Calculated properties

* HoIn$_2$ in #65: r²SCAN ρ$_{ph}$(300 K) along the best-conducting direction (r2SCAN) 16.94 μΩ-cm
* ordered Hf$_{0.5}$Zr$_{0.5}$N in #166: r²SCAN ρ$_{ph}$(300 K) along the best-conducting direction (r2SCAN) 17.71 μΩ-cm
* AlTi$_4$N$_3$ MAX phase: r²SCAN ρ$_{ph}$(300 K) along the best-conducting direction (r2SCAN) 43.95 μΩ-cm
* LaY$_3$Se$_4$ in #166: r²SCAN ρ$_{ph}$(300 K) along the best-conducting direction (r2SCAN) 33.11 μΩ-cm